Ta in Im-3m, randomly placed Nb atoms on Ta sites, 6.0 per 100 lattice sites / DFT (PBEsol) / shortest distance from Nb to the nearest Nb: 2.82 Å / shortest distance from Nb to the nearest Ta: 2.81 Å / shortest distance from Ta to the nearest Ta: 2.80 Å